PtSSe, isolated sheet
functional: DFT-LDA
electron affinity: 4.66 eV

TiSn3S2Se6, sheet
functional: HSE06 hybrid DFT
electron affinity: 5.69 eV

Mg2RuH6 (Fm-3m, #225), (111) slab, film 15.2 angstroms in thickness
functional: DFT (PBEsol)
electron affinity: 2.36 eV

Mg2GeSiN4 (Pmn21), (110) surface, 8.4 Å film
functional: DFT (PBEsol)
electron affinity: 2.77 eV

Al3B2P4As (Cm, #8), (010) slab, film 7.1 angstroms in thickness
functional: DFT-LDA
electron affinity: 4.61 eV

SrAg2GeS4 (I222), (001) surface, 3.8 Å film
functional: mBEEF
electron affinity: 3.69 eV

Sn3O4 (P21/c, #14), isolated sheet, 1 monolayer
functional: DFT-LDA
electron affinity: 2.63 eV

Ca2Pd (P-62m, #189), (10-10) slab, film 6.8 angstroms in thickness
functional: DFT-LDA
electron affinity: 1.78 eV

double perovskite MgLa2ZrO6, (010) slab, film 5.8 angstroms in thickness
functional: WC
electron affinity: 1.38 eV

Cs2ReFBr5 (I4mm), (100) surface, 11.2 Å film
functional: HSE06 hybrid DFT
remark: not the ground state
electron affinity: 4.00 eV

AuAsO4 (I-4, #82), (100) slab, film 12.1 angstroms in thickness
functional: r²SCAN+D3(BJ)
electron affinity: 6.20 eV

Ga3Al2P4Sb (Cm, #8), (010) slab, film 5.9 angstroms in thickness
functional: HISS
electron affinity: 4.83 eV

Hf3Zr2S8Te2, sheet
functional: rev-vdW-DF2
electron affinity: 5.24 eV

SrScSb (P4/nmm, #129), (100) slab, film 4.5 angstroms in thickness
functional: HSE06 hybrid DFT
electron affinity: 2.65 eV

DyAlO3 (Pnma), (001) surface, 10.3 Å film
functional: HSE06 hybrid DFT
remark: doubtful
electron affinity: 2.19 eV

SrCa2Te3 (P-3m1), (10-10) surface, 11.8 Å film
functional: HSE12s+SOC
electron affinity: 2.93 eV